Simulation summary

Calculations on TiTa8Te (space group P4/nmm, tetragonal) (compare: mixture) with DFT-PBE yield a volume per atom (PBE) of 19.33 Å3/atom and a ΔEf (PBE) of -0.119 eV atom⁻¹.

With DFT-HSE06, we obtain for CdPbPo2 (space group P3m1, trigonal) a computed Eg of 0.89 eV.

Calculations on MnNbI6 (space group Pnnm) with r2SCAN+U+rVV10 (remark: the magnetic order is undecided) yield a total magnetic moment per atom of 0.50 μ_B/atom.

With DFT-r2SCAN, we obtain for Mn3ZnP2 (space group P-4m2) a total magnetic moment per atom of 0.54 μ_B/atom.

With r2SCAN+rVV10, we obtain for Pb3GeO5 (space group P1, triclinic) a volumetric mass density of 8.58 g cm⁻³, an energy relative to competing phases of -7 meV/atom and a cohesive energy of 4.58 eV atom⁻¹.

Calculations on MnTiO4 (space group C2/m, monoclinic) with r2SCAN+U yield an atomic volume of 12.1 Å3/atom.

With DFT-r2SCAN, we obtain for KLiFeSe2 (space group I-4m2) an E_form of -1.03 eV atom⁻¹.

With DFT-r2SCAN, we obtain for Tc2FeSi (space group Fm-3m, cubic) a computed Eg of 0.00 eV.